DFT results

AlCu3 (Pmm2), on the lattice of NiCu3 by GGA-PBEsol → mean distance to the nearest neighbour 2.482 Å, mean distance from the Al site to its 12 nearest neighbours 2.503 Å
MgMnTe$_2$ (Cm, #8), under uniaxial strain of +0.75% in the [001] direction by GGA-PBEsol → largest spin moment on one atom 4.135 μB, energy relative to the unstrained cell 0.197 meV/atom, uniaxial stress, positive in tension 0.279 GPa
ordered Si$_{0.5}$Sn$_{0.5}$ (P3m1, #156), +1.5% (0001) biaxial strain by r²SCAN → density of states within about 0.2 eV of the Fermi level 0.128 states/eV per atom
LiBiO$_2$ (P4mm, #99) by MACE-MPA-0 (machine-learned potential) (remark: doubtful: it includes the strain energy of another functional's geometry) → formation energy -1.55 eV per atom